DFT results

Formula  Symmetry  Case  Method  Remark  Result
ZrSiO4  I41/amd, No. 141  O vacancy, charge -1, spin 1/2, about Cs symmetry, nucleus: Zr with 7 O at 2.11 to 2.29 Å, 3.56 Å from the atom with the most spin  HSE06 hybrid DFT  hardly checked against measurements for such a metal; much of the isotropic part may be the PAW potential's error; the isotropic part is numerically unsure by about 3 MHz; the orbital term is left out, and may be large; the isotropic part lacks core polarization  principal ⁹¹Zr hyperfine value (smallest in size) 4.52 MHz; principal ⁹¹Zr hyperfine value (middle in size) 4.60 MHz; principal ⁹¹Zr hyperfine value (largest in size) 6.51 MHz
CoSi2  -  A-type step on the (111) surface, fluorite structure, unreconstructed, full Si-Co-Si trilayer termination, stoichiometric single-layer step on vicinal (113), terrace width 5.4 Å, second most stable edge in PBEsol at midpoint chemical potentials, lowest-coordinated edge atom 5-fold Si  DFT (PBEsol)  the same calculation in r2SCAN+rVV10 missed its lab check  step formation energy per period 1224 meV; step formation energy per length 325.8 meV/Å
Si_2O≡Si dangling bond near the interface in Si(001)/SiO2/Hf0.5Zr0.5O2  -  at a depth of 0.5 Å in Si, measured from interface 4 between its lower (001) face and SiO2  TASK  one site in one model; the same calculation in HSE06 failed its lab check  transition level above valence band of Si (0/-1) 0.82 eV
clean Ru(0001)  -  surface Ru atom (bonded to 9 Ru, and to N of the adsorbate; level with the adsorbate-free surface's top heavy atom; one of 2 alike) beside the adsorbed product of the step SiMe3* → SiMe2* + Me* (earlier: SiMe3(NMe2) dissociates at its bond to NMe2), θ = 0.99 nm⁻²  r²SCAN on r²SCAN+rVV10 geometries  the product may have lower forms  Bader charge of Ru (ground state) 0.15 e; Bader charge of Ru (with the core hole, counting its charge) -0.15 e
wurtzite AlN  -  vacancy–H complex (V_N–H_i), ground-state structure at each charge state q  HSE06 hybrid DFT  not checked against measurements  transition level above valence band (0/-1) 4.77 eV; pressure coefficient of the transition level's height above the valence band (0/-1) 7 meV/GPa; pressure coefficient of the transition level's depth below the conduction band (0/-1) 37 meV/GPa
α-quartz SiO2  P3221, No. 154  Mg–H complex (Mg_Si–H_i), total spin moment of 0 μB in the +1 charge state and 1 μB in the 0 charge state, with a metastable structure in the +1 charge state  HSE06 hybrid DFT  it has rearranged away from the named sites; a lower electronic state was found; one vibration describes it poorly; such values missed their lab check  Huang Rhys factor (charge +1, from the geometry of charge 0) 50; effective phonon energy (charge +1, along the +1/0 configuration coordinate) 43 meV; Huang Rhys factor (charge 0, from the geometry of charge +1) 170; effective phonon energy (charge 0, along the +1/0 configuration coordinate) 28 meV; emission width at 0 K (electron capture at charge +1) 0.87 eV
non-crystalline Zr2Al2O7  -  reaction Al-O + NH3 → Al-NH2 + H-O of one molecule with one Al-O bond, one site selected for a low-lying product, d(Al–O) = 1.79 Å, attacked Al with 4 O neighbors, leaving O with 2 Al and 1 Zr, ∠ at O = 112° and 135° from this bond  transition-state theory on r²SCAN+rVV10  not checked against measurements; a learned potential made the glass; other bonds change too; may be several orders of magnitude too high; the search is unsure in glasses with a metal; includes the molecule's move from another atom, where it may react more easily; rough, as the saddle's unstable mode wasn't resolved; the attacked bond doesn't fully break; no tunnelling or back reaction  log10 of the rate constant in s⁻¹ (once the molecule is beside the bond, 25 °C) -1.7
electron-impact ion-pair formation from gas-phase Al(SH)2 yielding Al(SH)⁺ and SH⁻  -  -  CCSD(T)//ωB97X-D3(BJ)  not checked against measurements  thermochemical threshold energy at 0 K 8.59 eV
orthorhombic antipolar HfO2 (space group No. 61, Pbca) containing strontium on 3.12% of its cation sites and charge-balancing oxygen vacancies on 1.56% of its O sites  -  -1% biaxial strain relative to the polar phase's (001) plane, lowest-energy orientation for this phase, one Hf31SrO63 SQS cell  r²SCAN+rVV10  -  mean Bader charge of Sr 1.59 e; mean Bader charge of Hf 2.72 e; mean Bader charge of O -1.37 e
first intermediate species in the splitting of the Ta–O linkage of TaO(OH)2–OTaO(OH)2 (a molecular cluster model of Ta2O5) by HF attack in water  -  3 further explicit waters, etchant at 1 mol/L, a path on which the metal first binds the new group; at this point: with the bond whole and a new group other than water on the metal  ωB97M-V/SMD//B3LYP-D4  -  Ta-O Wiberg bond order (bond to the leaving group) 0.90; intrinsic atomic orbital charge on the central Ta 2.03 e; intrinsic atomic orbital charge on the leaving O -0.81 e; Ta-F Wiberg bond order (new bond) 0.62
amorphous mixed oxide of indium, gallium and zinc in the atomic proportions 3:1:1  -  In atom (bonded to 6 O; 3.38 Å from the defect) at an O vacancy holding two H (charge 0; as two H on metals; the missing O was bonded to 1 In and 3 Zn; nearest metals Zn at 1.9 Å, Zn at 2.1 Å, In at 2.1 Å, Zn at 2.8 Å and Zn at 3.3 Å)  LAK on r²SCAN geometries  such values missed their lab check, which had only other elements; a learned potential made the glass  quadrupole coupling C_Q of ¹¹⁵In 169 MHz
4H-SiC  P63mc, No. 186  Pt dopant on a Si site, 4H, Si(h) site, charge state -1, 3 unpaired electrons, free-carrier scattering neglected, defect concentration 1×10²⁰ cm⁻³  HSE06 (partly with r²SCAN force constants) + T-matrix and Boltzmann transport  the same calculation in r2SCAN missed its lab check on dopants that give free carriers; the defect's scattering is probably a little low; leaves out scattering by the defect's spin or reorientation; from a small supercell, whose images affect the defect strongly  mean phonon-defect scattering rate (2 THz) 8.1 ns⁻¹; mean phonon-defect scattering rate (3 THz) 990 ns⁻¹; mean phonon-defect scattering rate (4 THz) 110 ns⁻¹; mean phonon-defect scattering rate (6 THz) 44 ns⁻¹; mean phonon-defect scattering rate (8 THz) 71 ns⁻¹; mean phonon-defect scattering rate (12 THz) 100 ns⁻¹